Computed values

Bi$_3$Sn$_6$Pt$_4$Sb$_3$ [R3] | r²SCAN | volume per atom 27.1 A^3/atom
Ca$_4$NaSb$_3$ [I4/mcm] | GGA-PBE | max. atomic moment 0.05 μ_B | spontaneous magnetization 0.04 T | abs((N_↑ − N_↓)/(N_↑ + N_↓)) at E$_F$ 17 % | energy gain of the FM state over the most stable alternative spin configuration 3.9 meV per magnetic atom
PdUP [P6$_3$/mmc] | GGA-PBE | E$_{form}$ -0.71 eV/atom
AgTlSe [P2$_1$3] | r2SCAN+rVV10 | magnetic moment per atom 0.00 μ_B/atom
V$_2$BeO$_6$ [P-1] | HSE | calculated E$_{gap}$ 4.20 eV
TcUB$_4$ [Cmmm] | r²SCAN | calculated E$_{gap}$ 0.00 eV
chlorine nitrate [P2$_1$] | r2SCAN+D4 | volume per atom 18.1 A^3/atom
CsCuZn2Se3 [Ama2] | HSE | magnetic moment per atom 0.00 μ_B/atom